Within ωB97M-V//r2SCAN+rVV10, CH4 on H-terminated 4H-SiC(000-1), all top-layer C dangling bonds capped by H (molecularly adsorbed at 1.02 per nm²) (remark: not checked against measurements) is found to have an energy of adsorption, negative when adsorption is favorable of -0.13 eV. Within r2SCAN with half a core hole, the O atom (of those within 4 Å) whose 1s level changes most at an O vacancy (charge 0) in amorphous In-Zn oxide (In:Zn = 1:3) (remark: such values missed their lab check; a learned potential made the glass; most sites may ionize in a larger cell; some sites aren't minima in HSE06; some sites include a lasting rearrangement of the glass) is found to have a mean O K-edge onset energy of the 11 sites coordinated by 1 In and 3 Zn (at a cross section of 0.25 Mb, 1 eV broadening, aligned to the experimental ZnO peak) of 531.24 eV, a site-averaged O K-edge XANES onset energy (7 sites with 4 Zn nearest neighbors, 0.25 Mb cross-section criterion, 1 eV broadening, energy scale aligned with the measured ZnO peak) of 531.71 eV, a centre of gravity of the oxygen K-edge absorption spectrum over 528–548 eV, with 1 eV broadening and calibration to the measured peak of ZnO, averaged across 27 sites of 538.60 eV, a centre of gravity of the oxygen K-edge X-ray absorption from 528 to 548 eV, with 1 eV broadening and the energy scale set by the measured ZnO peak, smallest of 27 site values of 537.94 eV, an O K-edge XANES centroid energy (max. of 27 sites, range 528–548 eV, broadening 1 eV, calibrated to the expt. ZnO peak) of 539.16 eV and a site-to-site variation (1σ) in the O K-edge XAS centroid energy across 27 sites of 0.33 eV. Within PBEsol, perovskite-phase CaTiO3 with 1 bismuth and 1 sodium co-substituted for calcium in every 8 formula units (Pm-symmetry configuration, lowest in energy of those found, stress σ = 0, pseudocubic directions with c ≥ b ≥ a) (remark: the same calculation in r2SCAN+rVV10 missed its lab check; the perovskite cell's tilts and polarity may come from its cation order; the cell is polar, so this may be a frozen ferroelectric's response) is found to have a polar soft-mode frequency ω_SM along a of 61 1/cm, a polar soft-mode frequency ω_SM along b of 69 1/cm, a c-axis soft-mode frequency of 69 1/cm, a Δε_soft/ε_ion along a of 0.30, a b-axis soft-mode contribution normalized to the b-axis ionic dielectric constant of 0.40 and a c-axis soft-mode contribution normalized to the c-axis ionic dielectric constant of 0.17. Within PBEsol ΔSCF on HSE06 geometries, a Si atom (bonded to 3 N at 1.60 to 1.68 Å; 2.1 Å from the defect's centre; 6.6 Å into the amorphous Si3N4 from the interface) at an N vacancy (charge 0; spin moment 1 μB; 6.2 Å into the amorphous Si3N4 from the interface) in a stack of SiO2 with an underlying Si3N4 layer (remark: atoms' shifts narrowly missed their lab check; one small model of the interface; the mean of any spin-split line; the frozen core made Si's shifts 12% too large in test molecules) is found to have a Si 2p core-electron binding energy shift (ΔCEBE), zeroed at the interior average of the amorphous Si3N4 film without the defect of -0.23 eV.